According to DFT (r2SCAN), Cd₃Zn₄Te₇ (R3m) has a me* of 0.10 m_0. At the DFT (PBEsol) level, CsTlTe (P3m1) shows a me* of 0.89 m_0. At the DFT (LDA) level, GeSiS₄ (I-4) shows a me* of 0.62 m_0. At the LAK level, Pb₂ZnSeTe₂ (I-4m2) shows a me* of 0.52 m_0. At the HSEsol level, AuLiCuPSe₄ (I-4) shows a me* of 0.16 m_0. According to GAM, Mg₃Al₂O₆ (R3m) has a me* of 0.37 m_0. According to DFT (r2SCAN), CsYIn₂Br₆ (R3) has a me* of 2.44 m_0. According to HISS+SOC, Ag₂ZnF₄ (I-4) has a me* of 0.62 m_0. At the GAM level, Ga₅AlP₂As₄ (R3) shows a me* of 0.08 m_0. At the r2SCAN+rVV10 level, AcCuSeO6 (P312) shows a me* of 1.48 m_0. According to hybrid DFT (HSE06), Rh₄S₃OCl₄ (P3m1) (remark: doubtful) has a me* of 1.41 m_0. According to SCAN+rVV10, SbAsO4 (I41/a) has a me* of 0.56 m_0. At the DFT (r2SCAN) level, AlB₂P₂As (I-4m2) (remark: doubtful) shows a me* of 0.35 m_0. According to SOGGA, MgHgTe₂ (Amm2) has a me* of 0.09 m_0. At the DFT (PBEsol) level, KRbLaYS₄ (P2/m) (remark: doubtful) shows a me* of 0.59 m_0. According to hybrid DFT (HSE06), Ag₃AlIn₂Te₆ (C2) has a me* of 0.10 m_0. According to DFT (PBEsol), NaLi₂Sb (Amm2) has a me* of 0.16 m_0. At the HISS level, Zn₅NiO₆ (C2/m) shows a me* of 0.28 m_0. At the DFT (r2SCAN) level, LiRhSe₂ (R3m) shows a me* of 0.50 m_0. At the TASK level, CaAg₂S₂ (P-3m1) shows a me* of 0.26 m_0. According to DFT (r2SCAN), AgAlSiSe₄ (I-4) has a me* of 0.25 m_0. According to r2SCAN+SOC, Sr₂Y₂NaAgSe₆ (Amm2) has a me* of 0.61 m_0. At the DFT (r2SCAN) level, RbTlGe₂Cl₆ (R3) (remark: doubtful: it relaxed to a cell whose proportions differ from the given one's by over 8%) shows a me* of 0.98 m_0. According to DFT (PBEsol), Fr₃CsPt₂H₄ (Amm2) has a me* of 0.38 m_0.